Crystal & Symmetry & Case & Theory & Remark & Result & measured \\
\hline
chromium phosphide (CrP) & - & thin film exposing the (001) face, approximately 9 Å thick & DFT (PBEsol) & doubtful & work function 4.9 eV & - \\
NbVO$_{4}$ & Imm2 & N dopant on an O site (next to 1 Nb and 1 V), N doping level: 12.5% & DFT (PBEsol) & - & electronic DOS in a window of about ±0.4 eV centered on the Fermi energy 0.352 states/eV per atom; spin polarisation of the electronic states near the Fermi level 73.28 %; total spin magnetic moment of the cell 2.985 Bohr magnetons; maximum spin magnetic moment on a single atom 1.120 Bohr magnetons & - \\
rock-salt titanium nitride & Fm-3m & (110) slab, thickness t = 7.4 Å & rev-vdW-DF2 & doubtful: it includes the strain energy of another functional's geometry & surface energy σ 3.1 J/m2 & - \\
AlGaYN$_{3}$ & Imm2 & - & optB88-vdW & - & calculated E$_{gap}$ 1.6 eV & - \\
SnTiCaSrO$_{6}$ & I-4 & - & MACE-MPA-0 (machine-learned potential) & - & highest Γ-point phonon frequency of the simulation cell 755.0 1/cm & - \\
rutile germanium dioxide & P4$_{2}$/mnm & (100) slab, thickness t = 4.4 Å & PBE+D3(BJ) & doubtful: it includes the strain energy of another functional's geometry & surface energy σ 1.1 J/m2 & - \\
wurtzite gallium phosphide & - & (10-10) slab, thickness t = 13.3 Å & DFT (PBEsol) & - & conduction band minimum below the vacuum level 4.0 eV & GaP (cubic, F-43m): electron affinity = 3.8 eV \\
AlFeLa$_{2}$O$_{6}$ & R-3 & Ni dopant on a Fe site, on 1 of 4 sublattice sites & PW91 & doubtful: it includes the strain energy of another functional's geometry & substitution energy 0.7 eV & - \\